Simulation summary

HSE06 predicts that Na4Sn3S8 (C2/c) has a calculated direct gap Eg^dir of 2.80 eV and a calculated band gap including spin-orbit coupling of 2.69 eV.

r2SCAN+U gives Sc3MoO6 (R-3) an elongation ratio of the Wulff shape of 1, a flatness of the equilibrium crystal habit of 1.04, a weighted surface energy of the Wulff shape of 1.50 J m⁻², a formation energy of a 5-nanometer particle of -3.280 eV/atom and a sphericity of the Wulff shape of 0.94.

r2SCAN predicts that the (100) facet of CaCu4Sn2 (I4/mcm) (remark: on (100), C next to Cu, O to Ca and Sn) has an E_ads(dissociated CO2, adjacent fragments, r2SCAN) of -0.05 eV.

r2SCAN+rVV10 predicts that CdBiSb (P1) (remark: with spin-orbit coupling) has an energy relative to competing phases of 126 meV atom⁻¹.

r2SCAN gives the (100) facet of Sc6MgRu5 (Immm) a surface energy of 1.80 J m⁻².

r2SCAN predicts that V13Cr3 (Amm2) has a ΔHf of 0.03 eV/atom.

r2SCAN predicts that Sc4Fe4Ge7 (I4/mmm) has a mean formation energy of a set of vacancies of 1.15 eV.

r2SCAN predicts that CuHg2InS4 (Pmn21) has a volume of 23.5 Å3/atom.

r2SCAN predicts that La6Rh3Au (Amm2) has a total magnetic moment per atom of 0.00 μB/atom.

r2SCAN predicts that Cr3BO6 (Pnma) (remark: the magnetic order is undecided) has a largest atomic magnetic moment of 2.31 μB, a magnetization of 0.00 T and an E(lowest non-FM order) − E(FM) of -36 meV per magnetic atom.

r2SCAN predicts that a dilute Cr solute in CrAg20Au15 (Pmm2) (remark: with the Cr on Ag) has a solution energy E_sol of the solute of 0.23 eV, a dopant ΔH_sol at saturation of 0.41 eV, an impurity relaxation volume Ω_rel of -1.1 Å^3 and a solute-vacancy binding energy of 0.01 eV.

r2SCAN+rVV10 gives Hg19As10Br18 (P-1) a ΔHf of -0.39 eV/atom.